When hexagonal Mg3MnH7 (space group P63/mmc) is calculated with r²SCAN shifted to the HSE06 gap, the index of refraction at 589 nm for light polarized perpendicular to the c-axis is 2.13 and the index of refraction for c-polarized light (589 nm) is 2.09.
We ran r2SCAN on KFeTiS$_3$ (space group Cmcm) and found that its K 3p orbital occupancy per atom is 6.0, its K 3p-band center vs. VBM (occupied states) is -14.72 eV, its Fe 3d orbital occupancy per atom is 6.5, its Fe 3d-band center vs. VBM (occupied states) is -3.56 eV, its Ti 3d orbital occupancy per atom is 2.8 and its Ti 3d-band center vs. VBM (occupied states) is -2.78 eV.
We ran r2SCAN on Ba2RhRuO6 (space group C2/m) and found that its mean Ru spin moment together with the spin it induces in its surroundings is 2.98 Bohr magnetons.
When C$_5$H$_6$N$_{10}$O (space group P-1) is calculated with r²SCAN+rVV10, the CBM effective mass is 13.00 m_0.
We ran r²SCAN+rVV10 on SbS2 (space group P21) and found that its calculated SOC-corrected minimum direct gap is 1.24 eV.
When Mg$_2$Pd$_6$P (space group Immm) is calculated with r2SCAN (remark: elastically unstable), the elastic stiffness constant C$_{11}$ is 165 GPa, the elastic stiffness constant C$_{12}$ is 146 GPa, the elastic stiffness constant C$_{13}$ is 109 GPa, the elastic stiffness constant C$_{22}$ is 153 GPa, the elastic stiffness constant C$_{23}$ is 121 GPa and the elastic stiffness constant C$_{33}$ is 190 GPa.
We ran r2SCAN on YSc$_6$Se$_8$ (space group Fm-3m) and found that its reflection dip wavelength λ$_{dip}$ is 590 nm and its reflectance at the local minimum of the reflection spectrum is 4 %.
We ran r2SCAN on Ag$_2$SiF$_8$ (space group C2/m) and found that its electron mass 6° off the c-axis is 3.0 m_0, its effective electron mass in the b direction is 5.0 m_0 and its m$_e$* at 6° from the (100) plane normal is 12 m_0.
We ran r2SCAN on Sr2NpHfO6 (space group C2/m) and found that its m*$_{DOS}$ (electrons) is 33 m_0, its conduction-band effective DOS at 300 K is 4.9e+21 per cm³, its separation between the lowest conduction band and the next one of the same spin is 0.17 eV, its hole effective mass m$_p$* is 20 m_0, its density of states effective mass of holes is 20 m_0 and its effective density of states for holes at T = 300 K is 2.2e+21 per cm³.
When LaTa$_7$O$_{19}$ (lanthanum heptatantalate) (space group P-6c2) is calculated with r2SCAN, the average Bader volume of La is 18.8 Å3, the average Bader volume of Ta is 8.9 Å3 and the average Bader volume of O is 13.2 Å3.
We ran r2SCAN on U$_6$Fe$_{16}$Si$_7$C (space group Fm-3m) and found that its calculated band-gap energy is 0.00 eV.
When Sr$_2$GaBr (space group P2$_1$/m) is calculated with r²SCAN+rVV10, the Bader partial charge averaged over Sr sites is 1.32 e, the Bader partial charge averaged over Ga sites is -1.70 e and the Bader partial charge averaged over Br sites is -0.93 e.